Simulation summary

compound, case, method, remark, result
clean W(110) surface, "reaction AlMe3 → C3H8Al* + H* (by C-H scission; AlMe3 = trimethylaluminium) at a full inhibitor layer of bis(dimethylamino)dimethylsilane (bound by SiMe2(NMe2)2 → SiC4H12N* + C2H6N*; 1.3 per nm²), lateral cell area 1.48 nm², under 10 Pa of gas", transition-state theory on optB88-vdW//r2SCAN+rVV10, "not checked against measurements; a higher saddle may lie on the way; from a constrained structure, not a true saddle; the top may be a constrained point on the way into the layer; with estimated vibrations", log10 of the rate constant from the adsorbed state in s⁻¹ at 250 °C 5.3
amorphous Al₂O₃ surface with an OH density of 7.2 nm⁻², "reaction [C4H10N]* + MoO2Cl2 → Cl* + [C4H10N]MoO2Cl at a full inhibitor layer of butylamine (bound by BuNH2 + OH* → C4H10N* + H2O; 3.6 per nm²), lateral cell area 1.11 nm², under 10 Pa of gas", transition-state theory on rev-vdW-DF2//r2SCAN+rVV10, "not checked against measurements; from a constrained structure, not a true saddle; one patch of a glass that a learned potential made; the slab has a lower form; with estimated vibrations", log10 of the rate constant from the adsorbed state in s⁻¹ at 400 °C 1.5
amorphous SiO₂ surface with an OH density of 4.1 nm⁻², "reaction O-[C4H12NSi]* + HfCp2Me2 → O-Hf(C5H5)2Me* + [C4H12NSi]Me (HfCp2Me2 = bis(cyclopentadienyl)dimethylhafnium) at a full inhibitor layer of bis(dimethylamino)dimethylsilane (bound by SiMe2(NMe2)2 + H* → SiC4H12N* + C2H7N; 2.1 per nm²), less one molecule per cell,, lateral cell area 1.45 nm², under 10 Pa of gas", transition-state theory on optB88-vdW//r2SCAN+rVV10, "not checked against measurements; a higher saddle may lie on the way; from a constrained structure, not a true saddle; one patch of a glass that a learned potential made; the reference layer relaxed to a lower form; the slab has a lower form; with estimated vibrations", log10 of the rate constant from the adsorbed state in s⁻¹ at 250 °C -17.1
"amorphous Si₃N₄ film surface with NH₂ and NH site densities of 4.3 and 4.3 nm⁻², respectively", "reaction [C5H7O2]* + MoO2Br2 → Br* + [C5H7O2]MoO2Br at a full inhibitor layer of acetylacetone (enol) (bound by Hacac + NH2* → C5H7O2* + NH3; 3.4 per nm²), less one molecule per cell,, lateral cell area 1.16 nm², under 10 Pa of gas", transition-state theory on HSE06-D3(BJ)//r2SCAN+rVV10, not checked against measurements; its edge-sharing tetrahedra may be unusually reactive; one patch of a glass that a learned potential made; the slab has a lower form; with estimated vibrations, log10 of the rate constant from the adsorbed state in s⁻¹ at 400 °C -7.2
amorphous HfO₂ surface with an OH density of 6.7 nm⁻², "reaction [I]* + HfCl4 → Cl* + [I]HfCl3* at a full inhibitor layer of iodoethane (bound by EtI → C2H5* + I*; 1.7 per nm²), less one molecule per cell,, lateral cell area 1.19 nm², under 10 Pa of gas", transition-state theory on rev-vdW-DF2//r2SCAN+rVV10, not checked against measurements; one patch of a glass that a learned potential made; with estimated vibrations, log10 of the rate constant from the adsorbed state in s⁻¹ at 250 °C -4.8
bare Cu(111), "reaction [C5H4N]* + MoO2Cl2 → Cl* + [C5H4N]MoO2Cl* at a full inhibitor layer of pyridine (bound by pyridine → C5H4N* + ½ H2; 4.7 per nm²), 1.48 nm² cell, gas at 10 Pa", transition-state theory on optB88-vdW//r2SCAN+rVV10, "not checked against measurements; from a constrained structure, not a true saddle; the adsorbed precursor is ionized, so this holds only at about one per cell; with estimated vibrations", log10 of the rate constant from the adsorbed state in s⁻¹ at 400 °C -1.2
clean Ru(0001) surface, "reaction [C6H5N]H* + Ta(NMe2)5 → [C6H5N]Ta(NMe2)4* + HNMe2 (Ta(NMe2)5 = pentakis(dimethylamido)tantalum) at a full inhibitor layer of aniline (bound by aniline → C6H6N* + ½ H2; 1.9 per nm²), lateral cell area 1.57 nm², under 10 Pa of gas", transition-state theory on optB88-vdW//r2SCAN+rVV10, not checked against measurements; with estimated vibrations, log10 of the rate constant from the adsorbed state in s⁻¹ at 250 °C -0.2
clean TiN(100), "reaction Mo(C6H6)2 → C12H11Mo* + H* (by C-H scission, with the H going to the surface's N), lateral cell area 1.16 nm², under 10 Pa of gas", transition-state theory on optB88-vdW//r2SCAN+rVV10, r2SCAN+rVV10 missed its lab check on sticking probabilities; with estimated vibrations, log10 of the rate constant from the adsorbed state in s⁻¹ at 250 °C 2.1
clean Mo(110) surface, "reaction [C5H13O2Si]* + Mo(NtBu)2(NMe2)2 → NMe2* + [C5H13O2Si]Mo(NtBu)2(NMe2)* (Mo(NtBu)2(NMe2)2 = bis(tert-butylimido)bis(dimethylamido)molybdenum) at a full inhibitor layer of trimethoxy(propyl)silane (bound by Si(nPr)(OMe)3 → SiC5H13O2* + CH2O* + ½ H2; 2.0 per nm²), lateral cell area 1.54 nm², under 10 Pa of gas", transition-state theory on rev-vdW-DF2//r2SCAN+rVV10, "not checked against measurements; from a constrained structure, not a true saddle; with estimated vibrations", log10 of the rate constant from the adsorbed state in s⁻¹ at 250 °C -19.6